reaction Rh(acac)(cod)* + O* → Rh(cyclo[CH2CH2CHCHCH2CHCHCH])(acac)* + OH* on Rh(211) precovered with 7.9 O per nm², 1.78 nm² cell, acac: acetylacetonate, cod: 1,5-cyclooctadiene by rev-vdW-DF2 (remark: the layer rearranges into a higher form than its reference, and a lower one may exist) => breaking C-H bond distance at the TS 1.39 angstrom, H···O distance in the TS geometry (bond making) 1.30 angstrom, TS imaginary mode frequency with a frozen slab (absolute value) 1341 cm-1, q$_{ads}$(TS), net Bader charge 0.32 e, zero-point energy contribution to the forward activation barrier -0.16 eV
reaction Ru(CH2CHCHCH2)(PhEt)* → Ru(cyclo[C(CHCH3)CHCHCHCHCH])(CH2CHCHCH2)* + H* on Ru(0001) precovered with 5.0 O per nm², 1.59 nm² cell, PhEt: ethylbenzene by rev-vdW-DF2 => breaking C-H bond distance at the TS 1.50 angstrom, TS imaginary mode frequency with a frozen slab (absolute value) 844 cm-1, q$_{ads}$(TS), net Bader charge -0.13 e, zero-point energy contribution to the forward activation barrier -0.09 eV